1. zirconium(IV) carbide (ZrC) (P6$_3$mc), substitutional Ga on the Zr site (site 1 of 3), 1 of 18 replaced: GGA-PBEsol calculated maximum gap around the Fermi energy 0.605 eV, calculated E$_{LUMO}$ − E$_{HOMO}$ 0.000 eV
2. Mg$_5$O$_6$Zn (P$\bar{6}$m2), neutral O vacancy (site 1 of 4), 36 atoms per supercell: HSE06@PBE calculated maximum gap around the Fermi energy 2.397 eV, calculated E$_{LUMO}$ − E$_{HOMO}$ 1.589 eV
3. Hf$_2$S$_6$Ti, neutral Hf vacancy in a sheet, 36 atoms per supercell: GGA-PBE (remark: doubtful: the moment doesn't fit the electron count, so bands are partly filled on this k-mesh) calculated maximum gap around the Fermi energy 0.860 eV, calculated E$_{LUMO}$ − E$_{HOMO}$ 0.000 eV
4. ordered Ge$_{0.5}$Si$_{2.5}$N$_4$ (Pm), substitutional C on the N site (site 2 of 8), 12.5% C doping: GGA-PBEsol calculated maximum gap around the Fermi energy 2.010 eV, calculated E$_{LUMO}$ − E$_{HOMO}$ 0.000 eV
5. 4H-carborundum (P6$_3$mc), substitutional B on the C site (site 2 of 2), 1 of 16 replaced: GGA-PBE calculated maximum gap around the Fermi energy 1.548 eV, calculated E$_{LUMO}$ − E$_{HOMO}$ 0.000 eV [measured: SiC (4H, P63mc): band gap = 3.28 eV (p-type)]
6. TaNbO5 (Pm): HSE06@PBE calculated maximum gap around the Fermi energy 3.747 eV, calculated E$_{LUMO}$ − E$_{HOMO}$ 3.747 eV
7. lead metagermanate (PbGeO$_3$) (C2/m), neutral H interstitial, 30 atoms per supercell: r²SCAN calculated maximum gap around the Fermi energy 1.371 eV, calculated E$_{LUMO}$ − E$_{HOMO}$ 0.000 eV [measured: PbGeO3 (phase not stated): optical gap = 3.94 eV (powder, nanostructure, flower-like microstructures of nanorods 100-300 nm wide, optical absorption edge)]
8. open-framework elemental silicon (Si24): HSE06 calculated maximum gap around the Fermi energy 1.060 eV, calculated E$_{LUMO}$ − E$_{HOMO}$ 1.060 eV [measured: band gap = 1.3 eV (orthorhombic o-Si24 (CAS zeolite type), quasidirect, approximate)]
9. CuPt-ordered Al$_{0.5}$Ga$_{0.5}$As (R3m): GGA-PBE calculated maximum gap around the Fermi energy 0.672 eV, calculated E$_{LUMO}$ − E$_{HOMO}$ 0.672 eV
10. Rb2PtCl4 (P4/mmm), Au atom occupying a Pt lattice site (Au_{Pt}), 1 in 4: HSEsol (remark: doubtful) calculated maximum gap around the Fermi energy 1.641 eV
11. ordered Mg$_{0.5}$Cd$_{0.5}$Te (R3m), neutral Te vacancy (next to 3 Cd and 1 Mg), 28 atoms per supercell: PBE0 calculated maximum gap around the Fermi energy 2.972 eV, calculated E$_{LUMO}$ − E$_{HOMO}$ 2.972 eV
12. ordered Hf$_{0.75}$Zr$_{0.25}$O$_2$ (Pmm2): r²SCAN calculated maximum gap around the Fermi energy 4.962 eV, calculated E$_{LUMO}$ − E$_{HOMO}$ 4.962 eV
13. rutile magnesium difluoride, ε$_{biaxial}$ = +1.5%, strain plane (001): PBE0@PBE calculated maximum gap around the Fermi energy 9.854 eV, calculated E$_{LUMO}$ − E$_{HOMO}$ 9.854 eV [measured: unstrained MgF2 (P42/mnm): band gap = 12.0 eV]
14. tin difluoride (SnF$_2$) (P4$_1$2$_1$2), substitutional In on the Sn site, 1 of 8 replaced: GGA-PBE calculated maximum gap around the Fermi energy 1.754 eV, calculated E$_{LUMO}$ − E$_{HOMO}$ 0.403 eV
15. Al$_3$GaN$_6$Sc$_2$ (Amm2), substitutional C on the N site (site 3 of 6), 8.33% C doping: HSE06 (remark: doubtful: the moment doesn't fit the electron count, so bands are partly filled on this k-mesh) calculated maximum gap around the Fermi energy 1.846 eV, calculated E$_{LUMO}$ − E$_{HOMO}$ 0.000 eV, total spin moment per cell 0.751 Bohr magnetons, maximum local spin moment 0.227 Bohr magnetons
16. ordered Ga$_{0.8}$Al$_{0.2}$As (Cm), neutral Ga vacancy (site 3 of 4), 30 atoms per supercell: GGA-PBE calculated maximum gap around the Fermi energy 0.499 eV, calculated E$_{LUMO}$ − E$_{HOMO}$ 0.000 eV [measured: Ga0.8Al0.2As (alloy, F-43m): band gap = 1.7 eV (film, host layers of quantum well solar cell)]